{"formula": "Hg3CdS4", "sg": "I-42m", "case": "(110) surface, ending in HgCdS2 over Hg2S2, from the bulk band edges", "xc": "DFT-HSE06", "ionization potential (IP) [eV]": 6.2}
{"formula": "beta-dialuminium titanium pentaoxide", "lab value": "formation enthalpy = -629.9 kcal/mol (298 K)", "xc": "DFT-r2SCAN", "heat of formation [eV atom⁻¹]": -3.3}
{"formula": "L21 Ni2ZnGe(1 0 0) surface", "case": "outermost layer a half layer of Ni, subsurface ZnGe", "xc": "DFT-r2SCAN", "surface energy γ [J m⁻²]": 1.8}
{"formula": "monoclinic zirconium oxide", "sg": "P21/c, No. 14", "case": "Ge–Mg defect pair (GeZr–MgZr)", "xc": "DFT-r2SCAN", "metastable (−/2−) double acceptor level above the valence band [eV]": 0.67, "metastable (2−/3−) triple acceptor level above the valence band [eV]": 3.38, "metastable (3−/4−) transition level above the valence band [eV]": 3.27}
{"formula": "Mg0.5Y0.5S", "sg": "Fm-3m, No. 225", "case": "random-alloy phase", "xc": "DFT-r2SCAN", "V/N [Å³/atom]": 20}
{"formula": "monoclinic MnGe2Br6", "sg": "C2/m, No. 12", "xc": "r²SCAN+U+rVV10", "single-layer total magnetization [μB per formula unit]": 5, "layer thickness between outermost atomic planes [Å]": 3.29, "layer strain upon isolation from the bulk [%]": 0.0, "layer-to-layer distance in the crystal [Å]": 6.30, "shortest interatomic distance between layers [Å]": 3.83}
{"formula": "tetragonal niobium copper silicide Nb5Cu4Si4(1 0 0) surface", "sg": "I4/m, No. 87", "case": "outermost layer Si, subsurface Cu", "xc": "DFT-r2SCAN", "E_vac − E_F [eV]": 4.5}
{"formula": "rhombohedral Sn3TeS8", "sg": "R-3m, No. 166", "xc": "r²SCAN+rVV10", "energy cost of exfoliation per unit area (ΔE_exf) [meV Å⁻²]": 15.9, "exfoliation energy per atom [meV per atom]": 63, "exfoliation energy from a more stable stacking [meV Å⁻²]": 16.3}
{"formula": "cubic zinc manganese sulfide ZnMn2S4", "sg": "Fd-3m, No. 227", "case": "neutral vacancy on the S sublattice (VS), S-rich limit", "xc": "DFT-r2SCAN", "E_f [eV]": 1.5}
{"formula": "Sr3As4", "sg": "Fdd2", "case": "Ge on As's site, site 16b at 0.09 0.5 0.0, in the growth that favours it most", "xc": "r²SCAN+rVV10 with HSE06 band edges", "ΔH_f (E_F = E_VBM + E_g/2) [eV]": 0.98}
{"formula": "C", "case": "Br migration by the interstitial mechanism, diamond-cubic, charge -1", "xc": "DFT-r2SCAN", "remark": "r2SCAN's barrier changed by +0.36 eV from the smaller supercell to the larger, so it may not be converged in the cell's size; not checked against measurements", "E_mig for diffusion in three dimensions [eV]": 5.88}
{"formula": "Sr2ScGaS5", "sg": "Cmc21", "case": "interstitial H", "xc": "DFT-HSE06", "(+/−) transition level above the valence band [eV]": 2.31, "(+/−) transition level below the conduction band [eV]": 0.62}
{"formula": "Ca5Bi3O", "sg": "I4/mcm", "case": "(101) surface, ending in half a plane of Ca over Bi", "xc": "r²SCAN+rVV10", "direction-averaged surface stress (tensile positive) [N/m]": 0.3}
{"formula": "tetragonal WO2 (tungsten(IV) oxide)", "sg": "P42/mnm, No. 136", "xc": "r²SCAN+U", "absolute value of the spin moment μ_S at the W site (SOC included) [μB]": 0.99, "net spin magnetisation including spin-orbit coupling [μB per formula unit]": 1.97}
{"formula": "Cd0.25Zn0.75GeP2", "sg": "I-42d, No. 122", "case": "random-alloy phase", "xc": "DFT-r2SCAN", "V/N [Å³/atom]": 21}
{"formula": "tetragonal LuTaO4 (lutetium orthotantalate)", "sg": "I41/a, No. 88", "case": "small hole polaron", "xc": "DFT-r2SCAN", "trapping energy E_trap [eV]": 0.45, "level position above the VBM [eV]": 1.69, "lattice distortion energy [eV]": 1.24, "hopping energy barrier E_hop [eV]": 0.12}
{"formula": "Y0.65Sc0.35VO4", "sg": "I41/a, No. 88", "case": "random-alloy phase", "xc": "DFT-r2SCAN", "heat of formation [eV atom⁻¹]": -3.2}
{"formula": "monoclinic dibarium magnesium disilicate", "case": "substitutional Al on the Si site (AlSi)", "xc": "r²SCAN with HSE06 band edges", "remark": "further charges may be stable", "emission linewidth at room temperature for electron capture by the 0 charge state [eV]": 0.70}
{"formula": "trigonal AlGeP", "sg": "P3m1, No. 156", "case": "vacancy on the Al sublattice (VAl), 1a site at x = 0, y = 0, z = 0, growth conditions giving the lowest defect formation energy", "xc": "r²SCAN with HSE06 band edges", "remark": "further charges may be stable", "ΔH_f (E_F = E_VBM + E_g/2) [eV]": 1.61}
{"formula": "Ca2Ga1.286Al0.714O5", "sg": "Ima2, No. 46", "case": "random-alloy phase", "xc": "DFT-HSE06", "calculated band gap E_g [eV]": 4.5}
{"formula": "orthorhombic Ag2BiSbSe4", "sg": "Imma, No. 74", "case": "substitutional Sr on the Ag site (SrAg), 4a (0, 0, 0)", "xc": "DFT-HSE06", "remark": "further charges may be stable", "(+/0) donor level above the valence band [eV]": 0.66, "(+/0) donor level below the conduction band [eV]": 0.00}
{"formula": "Bi4Ti3O12", "sg": "Aea2", "case": "O vacancy, site 8b at 0.06 0.18 0.44", "xc": "DFT-HSE06", "remark": "further charges may be stable; By its imaginary polar vibration the perfect crystal would distort at 0 K, and these numbers are for the undistorted form", "(2+/0) transition level above the valence band [eV]": 2.96, "(2+/0) transition level below the conduction band [eV]": 0.92}
{"formula": "monoclinic gadolinium tantalum oxide GdTa3O9(0 0 1) surface", "sg": "P21/m, No. 11", "case": "outermost layer 2 O, subsurface Gd", "xc": "DFT-r2SCAN", "energy of occupied surface states above the valence band maximum [eV]": 0.50, "direction-averaged surface stress (tensile positive) [N/m]": -1.9}
{"formula": "cubic intermetallic La3Au3Bi4", "sg": "I-43d, No. 220", "case": "substitutional Mg on the La site (MgLa), at the chemical potential limit most favorable to the defect", "xc": "r²SCAN+rVV10 with HSE06 band edges", "ΔH_f (E_F = E_VBM + E_g/2) [eV]": 1.05}